(101)-oriented alpha-cristobalite SiO₂ with 4.9 surface NH₂ sites per nm², band of the antisymmetric deformation of CH3 bonded to Si (6 modes per cell) at the reacting site after the step N-H* + SiMe3(NMe2) → N-SiMe3* + HNMe2, 1.6 nm² surface cell; rev-vdW-DF2 (remark: such values missed their lab check in r2SCAN+rVV10; one of several forms of this termination; the product may have lower forms); harmonic wavenumber (intensity-weighted mean) 1409 cm-1